Computed values

Calculations on the (101) surface plane of bismuth oxyselenide (space group I4/mmm, #139) (7.5 Å thin film) with LAK (remark: doubtful: it includes the strain energy of another functional's geometry) yield a surface energy of 0.40 J/m².
Calculations on the (0001) surface of α-quartz GeO2 (space group P3221) (5.7 Å film) with TPSS (remark: doubtful: it includes the strain energy of another functional's geometry) yield a surface energy of 1.68 J/m².
Calculations on the (10-10) surface of RbC8 (space group P6/mmm) (17.2 Å film) with DFT-PBE yield a surface energy of 2.32 J/m².
With DFT-PBE, we obtain for the (111) surface plane of cubic lutetium dihydride (14.5 Å thin film) a surface energy of 0.86 J/m².
Calculations on the (010) surface plane of GaAl3PAs3 (space group Cm, #8) (6.0 Å thin film) with DFT-PBE yield a surface energy of 0.76 J/m².
Calculations on the (001) surface of Ru2Al3 (space group I4/mmm) (21.4 Å film) with DFT-r2SCAN yield a surface energy of 1.40 J/m².
Calculations on the (0001) surface plane of hexagonal trisodium bismuthide (space group P6_3/mmc, #194) (11.2 Å thin film) with DFT-r2SCAN yield a surface energy of 0.37 J/m².
Calculations on the (110) surface plane of NiRu (space group P4/mmm, #123) (10.9 Å thin film) with SevenNet-l3i5 (machine-learned potential) yield a surface energy of 2.26 J/m².
Calculations on the (110) surface plane of bcc elemental iron (space group Im-3m, #229) (16.0 Å thin film) with optB88-vdW (remark: doubtful: it includes the strain energy of another functional's geometry) yield a surface energy of 2.81 J/m². In the lab, Fe (Im-3m) shows a mean surface energy of 2 J/m² (rounded value).
With DFT-PBE, we obtain for the (11-20) surface of SnSiC2 (space group P63mc) (8.4 Å film) a surface energy of 1.64 J/m².
Calculations on the (0001) surface plane of Ti3Pb (space group P6_3/mmc, #194) (7.1 Å thin film) with DFT-PBE (remark: doubtful: it includes the strain energy of another functional's geometry) yield a surface energy of 1.39 J/m².
With DFT-PBEsol, we obtain for the (100) surface of HFeSe2 (space group Pnma) (11.9 Å film) (remark: doubtful) a surface energy of 0.56 J/m².